We ran r2SCAN on a Ga vacancy with added 2 H near the interface of Al2O3 on As-terminated In0.5Ga0.5As(001) (5.4 Å into the In0.5Ga0.5As from interface 1, the upper As-terminated (001) face of In0.5Ga0.5As against Al2O3) (remark: one site in one model; this method missed its lab check) and found that its As-H bond length (charge state -1) is 1.521 Å, its harmonic As-H stretch wavenumber (charge state -1) is 2066 cm-1, its anharmonic As-H stretch wavenumber (charge state -1) is 1943 cm-1, its harmonic As-D stretch wavenumber (charge state -1) is 1471 cm-1 and its anharmonic As-D stretch wavenumber (charge state -1) is 1409 cm-1.